DFT results

With SevenNet-0+D3(BJ) (machine-learned potential), we obtain for manganese telluride (MnTe) in Cmc2_1, no. 36 (+2.4% biaxial strain in the (100) plane) (remark: doubtful) a strain-induced change in total energy of 5.515 meV atom⁻¹ and a mean in-plane stress σ_∥ (positive = tensile) of 1.178 GPa. Calculations on Mg2Pd3Sb in P-3m1 (+2.4% biaxial strain in the (0001) plane) with HSE06 hybrid DFT (remark: doubtful) yield a strain-induced change in total energy of 11.07 meV atom⁻¹. With r2SCAN meta-GGA, we obtain for Ca3As2P in P-62m (-1.5% uniaxial strain along [0001]) a strain-induced change in total energy of 1.782 meV atom⁻¹ and a stress along the uniaxial loading direction (positive for tension) of -1.508 GPa. With DFT (PBEsol), we obtain for LaY2LuO6 in P3m1, no. 156 (-0.5% biaxial strain in the (0001) plane) a strain-induced change in total energy of 0.580 meV atom⁻¹ and a mean in-plane stress σ_∥ (positive = tensile) of -1.361 GPa. With SevenNet-0 (machine-learned potential), we obtain for hexagonal tungsten carbide in P-6m2, no. 187 (+1.6% uniaxial strain along [0001]) a strain-induced change in total energy of 5.280 meV atom⁻¹ and a stress along the uniaxial loading direction (positive for tension) of 10.18 GPa. With EAM (force field), we obtain for TaPt in P4/nmm, no. 129 (-3% biaxial strain in the (100) plane) a strain-induced change in total energy of 10.25 meV atom⁻¹ and a mean in-plane stress σ_∥ (positive = tensile) of -3.096 GPa. With SCAN+rVV10, we obtain for Al3GaO4 in P1, no. 1 (-2.4% uniaxial strain along [001]) a strain-induced change in total energy of 3.726 meV atom⁻¹ and a stress along the uniaxial loading direction (positive for tension) of -3.242 GPa. With CHGNet 0.3.0 (machine-learned potential), we obtain for SrCuTeF in P4/nmm, no. 129 (-1.2% uniaxial strain along [100]) a strain-induced change in total energy of 0.399 meV atom⁻¹ and a stress along the uniaxial loading direction (positive for tension) of -0.502 GPa. With DFT (PBEsol), we obtain for B1 cadmium sulfide (+3% uniaxial strain along [001]) a strain-induced change in total energy of 5.547 meV atom⁻¹ and a stress along the uniaxial loading direction (positive for tension) of 2.840 GPa. Calculations on ZrAl3-type Pd3In in I4/mmm (+2% biaxial strain in the (100) plane, other dimensions held) with r2SCAN meta-GGA yield a strain-induced change in total energy of 13.08 meV atom⁻¹ and a mean in-plane stress σ_∥ (positive = tensile) of 6.193 GPa. Calculations on TaAu in P4/nmm, no. 129 (-2.4% uniaxial strain along [100]) with r2SCAN meta-GGA (remark: doubtful) yield a strain-induced change in total energy of 8.229 meV atom⁻¹. With MACE-MPA-0 (machine-learned potential), we obtain for MgHgSn2P4 in I-4, no. 82 (+0.8% uniaxial strain along [001]) a strain-induced change in total energy of 0.195 meV atom⁻¹ and a stress along the uniaxial loading direction (positive for tension) of 0.300 GPa. Calculations on MgZnO2 in Cmmm, no. 65 (+1.5% biaxial strain in the (001) plane) with MS1 yield a strain-induced change in total energy of 2.805 meV atom⁻¹ and a mean in-plane stress σ_∥ (positive = tensile) of 2.276 GPa. Calculations on LiNbO2 in P63/mmc (-2% uniaxial strain along [11-20]) with r2SCAN meta-GGA yield a strain-induced change in total energy of 5.129 meV atom⁻¹ and a stress along the uniaxial loading direction (positive for tension) of -8.755 GPa. With PET-OMat-S (machine-learned potential), we obtain for NaGeO6I in P312 (-1% biaxial strain in the (0001) plane) a strain-induced change in total energy of 2.458 meV atom⁻¹ and a mean in-plane stress σ_∥ (positive = tensile) of -3.022 GPa. With HISS, we obtain for Sn5Ge2Si3 in Imm2 (-2.4% biaxial strain in the (100) plane) a strain-induced change in total energy of 15.08 meV atom⁻¹ and a mean in-plane stress σ_∥ (positive = tensile) of -3.713 GPa. With DFT (PBEsol), we obtain for GaAl3N4 in P3m1, no. 156 (+1.2% uniaxial strain along [0001]) a strain-induced change in total energy of 1.560 meV atom⁻¹ and a stress along the uniaxial loading direction (positive for tension) of 4.022 GPa. Calculations on strontium peroxide (SrO2) in Immm, no. 71 (+2% uniaxial strain along [100], other dimensions held) with DFT-LDA yield a strain-induced change in total energy of 2.805 meV atom⁻¹ and a stress along the uniaxial loading direction (positive for tension) of 3.040 GPa. With r2SCAN+D3(BJ), we obtain for W2S3Te in P3m1, no. 156 (-1% uniaxial strain along [11-20]) a strain-induced change in total energy of 1.360 meV atom⁻¹ and a stress along the uniaxial loading direction (positive for tension) of -2.252 GPa. With rVV10, we obtain for InGa3Te3S in P3m1 (-1% biaxial strain in the (0001) plane) a strain-induced change in total energy of 1.498 meV atom⁻¹ and a mean in-plane stress σ_∥ (positive = tensile) of -0.799 GPa. With Stillinger-Weber (force field), we obtain for HgZnSTe in I212121 (+1.5% uniaxial strain along [001]) a strain-induced change in total energy of 0.907 meV atom⁻¹ and a stress along the uniaxial loading direction (positive for tension) of 0.730 GPa. Calculations on MgSc2Pd3 in P4/mmm, no. 123 (+3.6% uniaxial strain along [110], other dimensions held) with HSE06 hybrid DFT yield a strain-induced change in total energy of 12.04 meV atom⁻¹ and a stress along the uniaxial loading direction (positive for tension) of 5.650 GPa. Calculations on RbLaIn2Cl6 in R3, no. 146 (+1.6% biaxial strain in the (10-10) plane) with r2SCAN meta-GGA yield a strain-induced change in total energy of 0.174 meV atom⁻¹ and a mean in-plane stress σ_∥ (positive = tensile) of 0.051 GPa. Calculations on Zn2SiO4 in I-42m (-0.5% uniaxial strain along [001]) with MACE-MPA-0 (machine-learned potential) yield a strain-induced change in total energy of 0.053 meV atom⁻¹ and a stress along the uniaxial loading direction (positive for tension) of -0.264 GPa.